Calculated properties

hexagonal tungsten carbide (P-6m2), WC-type crystal, [0001] tensile test, cell otherwise free to relax
functional: GGA-PBEsol
remark: the same calculation in r2SCAN missed its lab check; in r2SCAN an instability sets in before the peak
ideal strength in tension (first peak of the true stress vs. strain curve): 109.5 GPa